DFT (r2SCAN) run on monoclinic HfO2, Ag dopant on a Hf site (Ag_Hf), N↑ − N↓ equivalent to 1 μB at q = 0 and 0 μB at q = -1 (remark: one charge is never the lowest (negative U); from an extrapolated curve; such barriers missed their lab check, and real ones can be far lower) finished: classical capture barrier from the configuration-coordinate curves (electron capture at charge 0) = 2.37 eV, Marcus capture barrier (electron capture at charge 0) = 2.23 eV